1. triclinic WRu<sub>2</sub> [P-1, triclinic]: HISS volume per atom 14 A^3/atom